r²SCAN predicts that an O atom (bonded to 4 Zn; 2.73 Å from the defect) at an O vacancy with one H 2.6 Å away (charge -1; as H on metal; the missing O was bonded to 1 Ga and 2 Zn; the metals nearest to the vacant site are Zn at 1.4 Å, Zn at 1.5 Å, Zn at 1.8 Å, Ga at 2.5 Å and Zn at 2.9 Å) in amorphous oxide of Ga and Zn in the atomic ratio 1:5 (remark: not checked against measurements; a learned potential made the glass; it may ionize in a larger cell; metals trap two of the electrons, and in HSE06 such forms are almost never as stable as charge +1; without the cell's charged background, about 0.2 eV higher per unit of positive charge; with the core hole its sign may differ) has a ΔEB(O 1s, initial state) with respect to the pristine-film O average of -0.02 eV and a ΔEB(O 1s, initial state) with respect to the same site in the defect-free cell of -0.19 eV.